When AlCa (space group Cmcm) is calculated with r²SCAN, the mean ε2 of the transitions between bands from 800 to 2500 nm is 21.2, the mean absorption of a small sphere in water from 700 to 1350 nm is 4.4 μm² per μm³ and the mean absorption of a small sphere in water from 400 to 700 nm is 29.3 μm² per μm³.

When ScWC2 (space group R-3m) is calculated with r²SCAN, the mean ε2 of the transitions between bands from 800 to 2500 nm is 15.1, the mean absorption of a small sphere in water from 700 to 1350 nm is 8.4 μm² per μm³ and the mean absorption of a small sphere in water from 400 to 700 nm is 13.7 μm² per μm³.

We ran r²SCAN on CdHg<sub>2</sub> (space group I4/mmm) and found that its mean ε2 of the transitions between bands from 800 to 2500 nm is 37.7, its mean absorption of a small sphere in water from 700 to 1350 nm is 2.9 μm² per μm³ and its mean absorption of a small sphere in water from 400 to 700 nm is 13.3 μm² per μm³.

When OsRuSc<sub>2</sub> (space group Fm-3m) is calculated with r²SCAN, the mean ε2 of the transitions between bands from 800 to 2500 nm is 6.7, the mean absorption of a small sphere in water from 700 to 1350 nm is 9.0 μm² per μm³ and the mean absorption of a small sphere in water from 400 to 700 nm is 16.2 μm² per μm³.

We ran r²SCAN on ZrCuS<sub>2</sub> (space group P3m1) and found that its mean ε2 of the transitions between bands from 800 to 2500 nm is 3.6, its mean absorption of a small sphere in water from 700 to 1350 nm is 10.7 μm² per μm³ and its mean absorption of a small sphere in water from 400 to 700 nm is 11.9 μm² per μm³.

When Ga<sub>3</sub>Pt<sub>5</sub> (space group Cmmm) is calculated with r²SCAN, the mean ε2 of the transitions between bands from 800 to 2500 nm is 24.7, the mean absorption of a small sphere in water from 700 to 1350 nm is 5.3 μm² per μm³ and the mean absorption of a small sphere in water from 400 to 700 nm is 12.3 μm² per μm³.

When FeCu<sub>3</sub>S<sub>8</sub> (space group R-3) is calculated with r²SCAN, the mean ε2 of the transitions between bands from 800 to 2500 nm is 10.9, the mean absorption of a small sphere in water from 700 to 1350 nm is 11.9 μm² per μm³ and the mean absorption of a small sphere in water from 400 to 700 nm is 12.4 μm² per μm³.

When Ga<sub>3</sub>Ca<sub>5</sub> (space group I4/mcm) is calculated with r²SCAN, the mean ε2 of the transitions between bands from 800 to 2500 nm is 25.8, the mean absorption of a small sphere in water from 700 to 1350 nm is 7.6 μm² per μm³ and the mean absorption of a small sphere in water from 400 to 700 nm is 35.2 μm² per μm³.